Calculated properties

β-Si3N4 (P63/m), carbon substituting for silicon next to a missing nitrogen atom (CSi–VN), N site with Si coordination number 3 and average bond distance 1.74 Å, supercell moment 1 μB for charge 0, 0 μB for charge -1, metastable atomic arrangement for charge 0
functional: HISS
generalized coordinate change ΔQ, charge states 0/-1: 1.22 amu^½ Å
largest single-atom relaxation between charge states 0 and -1: 0.25 Å

C-type Y2O3, calcium substituting for yttrium next to silicon substituting for yttrium (CaY–SiY), charge -1, spin 1/2, on the Y site with 6 O at a mean 2.28 Å and the Y site with 6 O at a mean 2.28 Å, about C1 symmetry, nucleus: Y with 6 O at 2.20 to 2.66 Å, with the most spin
functional: HSE06
remark: hardly checked against measurements for such a metal; this charge is never the stable one; the orbital term is left out, and may be large; the isotropic part lacks core polarization
⁸⁹Y Fermi contact coupling a_iso: -77.6 MHz
⁸⁹Y dipolar hyperfine coupling constant T (A∥ = A_iso + 2T): -4.15 MHz

amorphous In-Ga-O with In:Ga = 1:2, O atom (bonded to 1 In and 2 Ga; 3.63 Å from the defect) at an O vacancy holding two H (charge +2; as one H on metal and a hydroxyl; the missing O was bonded to 3 Ga; nearest metals Ga at 2.0 Å, Ga at 2.1 Å, Ga at 2.3 Å, Ga at 2.8 Å and Ga at 3.1 Å)
functional: r2SCAN
remark: such values missed their lab check; a learned potential made the glass
¹⁷O quadrupole coupling constant (C_Q): 4.85 MHz
EFG asymmetry parameter η: 0.40

In-Ga-Zn oxide (amorphous, 2:1:3 metal atomic ratio), Zn atom (bonded to 4 O at 1.91 to 2.16 Å), undefected host, quenched structure no. 5
functional: HSE06 on r2SCAN geometries
remark: such values missed their lab check; a learned potential made the glass
C_Q (e²qQ/h) of ⁶⁷Zn: 33.7 MHz

adsorbate-free GaN(10-10), etch step (*N)2(*NH)GaF → the surface without it + GaF(g) (GaF leaving; once the site has reacted with 1 HF), computational cell spanning 0.99 nm² in the surface plane
functional: r2SCAN+rVV10
remark: it's only for a move to another site; the saddle may be that of another motion; charges from the smooth valence density
transition-state Bader charge q of the reacting gallium atom: 1.70 e

splitting of surface-bound C2H4 into 2 surface-bound CH2 fragments on aluminum-terminated NiAl(100)
functional: harmonic transition-state theory on rev-vdW-DF2
remark: this method missed its lab check on barriers
200 °C forward rate constant, log10(k/s⁻¹): -3.3
300 °C forward rate constant, log10(k/s⁻¹): -0.4
400 °C forward rate constant, log10(k/s⁻¹): 1.6
log10 of the reverse reaction rate per site in s⁻¹ at unit coverages and 300 °C: -4.2
log₁₀ of the surface reaction probability per collision from the gas phase at 300 °C: -1.3

hydroxylated wurtzite ZnO(0001) (5.6 bridging OH/nm²), C atom (in C2H5; bonded to 2 H and C, and to Zn of the surface) of reacted ZnEt2 (split into C2H5Zn (on O) and C2H5 (on Zn)), coverage 0.92 × 10¹⁴ cm⁻²
functional: PBEsol ΔSCF on r2SCAN+rVV10 geometries
remark: not checked against measurements; the slab has an unscreened polarization field; other products may be lower
C 1s chemical shift relative to C bonded to 2 H, C and Zn in gas-phase Zn(C2H5)2: -3.00 eV

the reaction Si3H8* → SiH3SiH2* + SiH3* on Ni/Si-terminated NiSi(111) precovered with 1.9 Me-amd per nm², 1.54 nm² cell, Me-amd: N,N'-dimethylacetamidinate
functional: harmonic transition-state theory on optB88-vdW//rev-vdW-DF2
remark: the same calculation in rev-vdW-DF2 missed its lab check on clean surfaces' barriers; the layer rearranges into a higher form than its reference, and a lower one may exist; the search may have missed a lower arrangement of the layer; the barrier may be far too high, as the top wasn't joined to the reactant; no saddle, as the path falls straight to the products
log10 of the reverse reaction rate per site in s⁻¹ at unit coverages and 300 °C: -3.3
common logarithm of the reaction probability per surface collision from the gas phase at 300 °C, layer blocking not included: -4.4

α-cristobalite SiO2(101) surface with 2.4 trimethylsiloxy and 2.4 OH groups per nm², band of the bend of OH bonded to Si (mixed with the rock of CH3 bonded to Si; 2 modes per cell) at the reacting site before the step O-H* + HfCl4 → O-HfCl3* + HCl, cell covering 1.6 square nanometres
functional: r2SCAN+rVV10
remark: such values missed their lab check in r2SCAN+rVV10; one of several forms of this termination
harmonic vibrational frequency (intensity-weighted average): 867 cm-1

IrSi (Pnma), vacancy-assisted platinum migration, Si sublattice, paired with V_Si, lattice parameters b < a < c
functional: PBEsol on r2SCAN geometries
remark: not checked against measurements; an upper bound; activation energies built on it missed their lab check
migration barrier E_m (∥ [010]): 0.75 eV
upper-bound activation energy for migration in three dimensions: 1.99 eV
maximum saddle-point energy of the dopant-moving jumps, with the lowest dopant–vacancy pair as zero: 0.15 eV

AlN, sulfur substituting for nitrogen next to zirconium substituting for aluminum (SN–ZrAl), charge 0, spin 1, about C3v symmetry, nucleus: Al with 4 N at 1.89 to 1.92 Å, 4.38 Å from the atom with the most spin
functional: r2SCAN on HSE06 geometries
²⁷Al nuclear quadrupole coupling constant (NQCC): 3.28 MHz
atomic spin population (Voronoi partitioning): 0.010 electrons

GaSb (space group F-43m) doped with 5.5×10²⁰ cm⁻³ Se occupying 3.12% of the Sb sublattice, periodically repeated neutral impurity, at the pure host's r2SCAN+rVV10 lattice constants, SOC not included
functional: TASK on r2SCAN geometries
remark: not checked against measurements
number of delocalised electrons contributed per dopant: 1